Calculated properties

| Crystal | Space group | Functional | Result |
|---|---|---|---|
| ordered BeGe0.4Si0.6N2 | #82 | r²SCAN | density 3.97 g/cm³; energy above competing phases 7 meV/atom; cohesive energy 5.57 eV/atom |
| Ni3Cu | #139 | r²SCAN | volume 11 Å³ per atom |
| RbK2SnBS5 | #8 | r2SCAN+rVV10 | shear modulus 5 GPa; Young's modulus 14 GPa |
| schmitterite (UTeO5) | Pbcm | HSE | calculated band gap 3.9 eV |